At the PBEsol level, Si3N4 (No. 176) (β-Si3N4 type, hydrostatic tensile loading) shows a σ_hyd (tensile, mean linear strain 12%) of 41.1 GPa, a σ_hyd (tensile, mean linear strain 13%) of 41.4 GPa and a σ_hyd (tensile, mean linear strain 13.5%) of 41.3 GPa.
At the PBEsol on rescaled r2SCAN geometries level, a substrate-free layer, 2.32 nm thick, parallel to the (110) plane of Ir (No. 225) (17 monolayers) shows a N(EF) of 1.07 states/(eV atom).
According to r2SCAN+rVV10, a C atom (in C2H4O; bonded to H, O and C, and to O of the surface) of reacted MeCHO (inserted into a surface Si-O bond) on F-terminated amorphous SiO2 (4.1 F nm⁻²) (coverage 0.69 × 10¹⁴ cm⁻²) (remark: one small patch, and a learned potential made the glass; the surface is metastable, as it has a lower form; other products may be lower) has a d_C-H of 1.10 Å, a d_C-O of 1.41 Å, a bond length d(C-C) of 1.51 Å, a d(C–O_surf) of 1.41 Å and a height z (z = 0 at the top heavy atom of the adsorbate-free surface) of -0.9 Å.
At the rev-vdW-DF2 level, CH3OH adsorbed on Si-terminated Mo5Si3(110) (remark: this method missed its lab check on binding energies) shows a harmonic Gibbs free energy of adsorption at 10 Pa and 200 °C of 0.61 eV, a harmonic Gibbs free energy of adsorption at 10 Pa and 300 °C of 0.86 eV and a harmonic Gibbs free energy of adsorption at 10 Pa and 400 °C of 1.10 eV.